First-principles data

A Cu(Zn) center (site 2 of 3) in Ba2Au3Zn4Sn (No. 21) (on 1 of 12 sublattice sites) was studied in PET-MAD-S 1.6 (machine-learned potential), where its substitution energy E_sub equals 0.6 eV.
Sc substituting for Cd in chalcopyrite CdSiAs2 (I-42d) (1 in 8) was studied in GGA-PBEsol, where its substitution energy E_sub equals -0.5 eV.
Within PET-OMat-S+D3(BJ) (machine-learned potential), a Te(P) center in MgP2H10O10 (No. 2) (on 1 of 4 sublattice sites) is found to have a substitution energy E_sub of 5.0 eV.
A Sb(Pb) center (site 1 of 2) in Pb3SnSe4 (No. 31) (on 1 of 12 sublattice sites) was studied in WC (remark: doubtful: it includes the strain energy of another functional's geometry), where its substitution energy E_sub equals 1.2 eV.